Simulation summary

At the DFT-PBE level, a (010)-oriented film of ZrTiSi2 (approximately 14 Å thick, indexed in the ordered unit cell, with Nb on the outermost Zr sites) shows a mean nearest-neighbor separation of 2.518 Å, a distance between the outermost atomic planes of 11.46 Å and a distance from a substituent to the closest unsubstituted atom of the slab of 2.520 Å. According to DFT-PBE, Na2ZrSe3 in P-1, #2 (remark: doubtful: it includes the strain energy of another functional's geometry) has an E_form of -1.25 eV per atom. According to optB88-vdW, Mn_i^0 in MnGa4 in Im-3m, #229 (supercell size: 30 atoms) has a DOS within ~0.4 eV of EF of 0.442 states/eV per atom, an electron spin polarization in an energy window around EF of -23.69 %, a total spin magnetic moment of the cell of 1.317 μ_B and a largest local magnetic moment (spin contribution) of 1.395 μ_B. At the DFT-PBEsol level, Hf5TiCr2N8 in I4/mmm shows an E_form of -1.60 eV per atom. At the PW91 level, CsRb3H4 in Pm-3m, #221 shows an average electron effective mass of 0.48 m₀. At the r2SCAN+rVV10 level, a RbLiO(11-20) slab in P63/mmc, #194 (thickness t = 6.8 Å) shows an ionization energy of 2.00 eV. At the DFT-PBEsol level, a sheet of As4TeSe5 (remark: doubtful) shows an ionization energy of 5.00 eV. According to optB86b-vdW, the (10-10) surface of ZrTi in P-3m1 (5.3 Å film) has a DOS within ~0.2 eV of EF of 1.635 states/eV per atom. At the DFT-PBE level, Ni_Li in cubic Li2S (1-in-32 replacement) shows a total spin magnetic moment of the cell of 0.999 μ_B and a largest local magnetic moment (spin contribution) of 0.838 μ_B. At the DFT-r2SCAN level, InGa2AlP4 in Pm, #6 shows an E_form of -0.52 eV per atom. According to DFT-PBEsol, an AlVC2(11-20) slab in P63mc, #186 (thickness t = 6.6 Å) has a mean nearest-neighbor separation of 1.873 Å, a z_max − z_min of the slab's atomic positions of 5.243 Å and a closest atom–atom distance of 1.814 Å. At the DFT-PBE level, C14 W2Ni3Si shows a unit-cell parameter a of 4.751 Å, a unit-cell parameter c of 7.546 Å, a mass per unit volume of 12.88 g/cm3, a mean nearest-neighbor separation of 2.469 Å and a closest atom–atom distance of 2.339 Å. According to revPBE, Hf_Mg in cubic Laves phase MgZn2 (1-in-8 replacement) has a DOS within ~0.4 eV of EF of 0.337 states/eV per atom. According to DFT-HSE06, a hexagonal-diamond Ge(11-20) slab in P63/mmc, #194 (6.0-Å-thick slab passivated with hydrogen) has an E_vac − E_CBM of 2.73 eV. At the DFT-PBE level, the (100) surface of FeB-type TiSi in Pnma (9.7 Å film) shows a DOS within ~0.2 eV of EF of 0.558 states/eV per atom. According to rev-vdW-DF2, a 2D sheet of Ge2BiSb3Te8 in Cm, #8 (thickness 1 layer) has an energy of cleavage of 0.34 J m⁻².